Simulation summary

[G0W0@ωB97X-D3(BJ)//ωB97X-D3(BJ)] gaseous HfMeCl3, name: trichloro(methyl)hafnium (remark: not checked against measurements): binding energy of occupied level 7 counted down from the HOMO, degenerate levels counted once = 14.5 eV, binding energy of occupied level 8 counted down from the HOMO, degenerate levels counted once = 22.2 eV, binding energy of occupied level 9 counted down from the HOMO, degenerate levels counted once = 24.8 eV
[r2SCAN+rVV10] bare (-111) surface of monoclinic HfO₂, Co atom (in C11H10Co2O5; bonded to 5 C and Co) of the adsorbed product of the step CCTBA → CO* + C11H10Co2O5* (CCTBA dissociates at its Co-C bond), 0.76 nm⁻² coverage (remark: the product may have lower forms): shortest Co–C bond = 1.73 Å, longest Co–C bond = 1.99 Å, bond length d(Co-Co) = 2.45 Å, height above the topmost non-hydrogen atom of the adsorbate-free surface = 3.3 Å
[HSE06] rutile SnO2 in P42/mnm, Ni on Sn's site, in its lowest form at each charge (remark: the supercell may bias an open shell's anisotropy; not checked against measurements): algebraically smallest eigenvalue of Pij, the elastic dipole tensor, in the -2 charge state with EF at the valence-band edge (positive if the crystal expands) = -0.1 eV, intermediate principal component of the defect elastic dipole in charge state -2, Fermi energy at the valence-band maximum, positive for a defect that expands the host = 0.1 eV, maximum eigenvalue of the elastic dipole tensor Pij for q = -2 and EF = E_VBM (positive = expansive) = 3.9 eV
[r2SCAN on r2SCAN+rVV10 geometries] freestanding Hf₀.₅Zr₀.₅O₂ membrane with (101) faces and 8 cation layers, derived from the polar oIII polymorph (Pca2_1), polar axis along c, alternating Hf and Zr planes, 1 HF adsorbed per 37 Å² surface cell on each side (remark: not checked against measurements; includes the effect of the field from its faces' net charge; the bare film is only metastable; it may have no barrier to the lower form; only metastable): total-energy change on adsorption per HF added to the pristine slab (negative if stabilizing) = -2.914 eV
[PBEsol] hydroxylated α-cristobalite SiO₂(101) (single silanols, 4.9 OH/nm²), band of the bend of OH bonded to Hf and Si (one mode per cell) at the reacting site after the step Hf-O-H* + GaMe3 → Hf-O-GaMe2* + CH4 (earlier: HfCl4 binds at O-H and loses Cl as HCl, then H2O replaces the grafted group's Cl with OH, releasing HCl (three times)), 1.6 nm² surface cell (remark: not checked against measurements; the product may have lower forms): surface-normal component of the infrared intensity per cell = 20 km/mol
[r2SCAN on HSE06 geometries] hexagonal boron nitride, substitutional silicon on the boron site complexed with substitutional oxygen on the nitrogen site, at the measured lattice, charge -1, spin 1/2, about C1 symmetry, nucleus: N with 3 B at 1.42 to 1.52 Å, 3.12 Å from the atom with the most spin (remark: this charge is never the stable one): CQ(¹⁴N) = -0.63 MHz, spin density integrated over the atom's Voronoi cell = 0.029 electrons
[r2SCAN] Al8SbAs7 in F-43m, Ga on Al's site, an ordered alloy, on the 16e site with 3 As + 1 Sb neighbours at a mean 2.49 Å: Bader charge on Ga for defect charge state q = 0 = 0.68 e
[r2SCAN] N at the coincidence interface of Cu(111) with N-terminated wurtzite AlN(000-1), one impurity atom per 0.72 nm², near-coincidence match of 13:9 surface cells, in-plane rotation 13.9°, misfit accommodated by straining AlN -2.2% and -2.2% (remark: this method missed its lab check; an idealized interface, with no sites tried inside the AlN; the cell's two interfaces act on each other across the thin layer; the fracture surfaces are metastable; the conductor would break within itself first): change in ideal work of separation per segregant atom, Rice-Wang thermodynamic model, segregant on the Cu fracture surface (negative if embrittling) = -0.40 eV, ΔW_sep per unit area, solute staying with the Cu slab on separation = -0.09 J m⁻²
[r2SCAN] amorphous gallium-zinc oxide (1:2 Ga:Zn), Ga atom (bonded to 4 O; 3.78 Å from the defect) at an O vacancy holding one H (charge +1; as H on metal; the missing O was bonded to 3 Ga; nearest metals Ga at 1.8 Å, Ga at 1.9 Å, Ga at 2.5 Å, Zn at 3.4 Å and Zn at 3.6 Å) (remark: not checked against measurements; a learned potential made the glass; includes a lasting rearrangement of the glass; without the cell's charged background, about 0.2 eV higher per unit of positive charge; with the core hole its sign may differ): initial-state ΔBE(Ga 1s) vs. the Ga mean in the defect-free film = 0.21 eV, change in the atom's initial-state Ga 1s binding energy on introducing the defect = 0.25 eV
[r2SCAN ΔSCF on r2SCAN+rVV10 geometries] hydroxylated monoclinic ZrO2(-111), with 4.5 bridging OH per nm², surface O atom (bonded to H and 2 Zr, and to Si of the adsorbate; 0.2 Å above the adsorbate-free surface's top heavy atom) beside intact adsorbed trisilylamine, coverage 0.75 per nm² (remark: its lab check passed, but had no case like this): binding energy Eb of the oxygen 1s level with respect to the vacuum level of the surface without adsorbates (calibrated to one measured line) = 536.80 eV, O 1s binding energy shift relative to the substrate peak = 2.14 eV, O 1s BE shift from the substrate line (initial-state part only) = 0.99 eV, O 1s core-level shift from the substrate line (final-state part only) = 1.15 eV
[RPBE on rescaled r2SCAN geometries] Al₃Ir in P6₃/mmc, unsupported nanowire of diameter 0.63 nm with its axis along [0001], made, 16-atom Al₁₂Ir₄ repeat unit, axial transport at 300 K (remark: not checked against measurements; partly reconstructed from the ideal cut): ballistic Landauer conductance at μ − EF = -0.2 eV = 2.33 G₀, ballistic Landauer conductance at μ − EF = -0.1 eV = 2.63 G₀, ballistic Landauer conductance at μ − EF = +0.1 eV = 2.56 G₀, ballistic Landauer conductance at μ − EF = +0.2 eV = 1.77 G₀
[LAK on r2SCAN geometries] amorphous gallium-zinc oxide (5:1 Ga:Zn), Ga atom (bonded to 4 O at 1.79 to 1.89 Å) (the higher in coupling of 2 such), undefected host, quenched structure no. 8 (remark: such values missed their lab check; a learned potential made the glass): ⁷¹Ga C_Q = 13.7 MHz
[r2SCAN+rVV10//rev-vdW-DF2] reaction MoH(NH3)Cp2* → Mo(NH3)Cp2* + H* on Mo/N-terminated β-Mo2N(001) (remark: the same calculation in rev-vdW-DF2 missed its lab check; an adsorbate's ring lies on the surface, and has nearly left its metal): activation energy from the adsorbed reactant = 0.26 eV
[PBEsol ΔSCF on r2SCAN+rVV10 geometries] clean InAs(110) surface, Cl atom (in ClMoO2; bonded to Mo) of the adsorbed product of the step MoO2Cl2 → MoO2Cl* + Cl*, 0.64 nm⁻² coverage (remark: not checked against measurements; the product may have lower forms; less sure, as electrons probably drifted into a level that the hole pulls down): Cl 2p3/2 XPS chemical shift referenced to the Cl atom bonded to Mo in the free MoO₂Cl₂ molecule = -2.49 eV
[LDA on r2SCAN+rVV10 geometries] a free-standing (001) film of 6 cation layers cut from antipolar orthorhombic (Pbca) ZrO2, indexed on a 10.1 × 5.3 × 5.1 Å cell, bare, doped with 1 Ge for Zr per 53 Å² cell, dopants in the second cation layer (remark: not checked against measurements): Ge dissolution energy from rutile-phase GeO₂, with monoclinic ZrO₂ as by-product = 0.593 eV per Ge, doping-induced shift of the dopant-side vacuum level relative to the far-side vacuum level = 0.89 eV
[HSE06 on r2SCAN geometries] heavily manganese-doped GaN (P63mc, 2.78% of the gallium replaced, 1.2×10²¹ dopant atoms/cm³), periodic dopant array, charge state q = 0, cell fixed to the undoped r2SCAN lattice, local symmetry 3m, no SOC (remark: not checked against measurements): dopant-induced shift ΔE of the lowest-lying sublevel of the majority-spin valence-band edge = -0.111 eV, spectral weight of the lowest level of the split valence band edge (majority spin) = 79 %, doping-induced shift of the second-lowest level of the split valence band edge (majority spin) = 1.435 eV, majority-spin spectral weight of the second-lowest level of the split valence band edge = 17 %